Simulation summary

Pd13Cu3 (space group Amm2) by r2SCAN+rVV10 -> D(E) averaged from about 0.4 eV below to about 0.4 eV above EF 1.388 states/eV per atom
NbW2Mo2S10 (space group Cm) by HSEsol -> D(E) averaged from about 0.4 eV below to about 0.4 eV above EF 0.170 states/eV per atom
Ag3ZnIn8 (space group Pm-3m) by DFT (r2SCAN) -> D(E) averaged from about 0.4 eV below to about 0.4 eV above EF 0.374 states/eV per atom
RhAl3 (space group P42/mnm) by MS0 -> D(E) averaged from about 0.4 eV below to about 0.4 eV above EF 0.215 states/eV per atom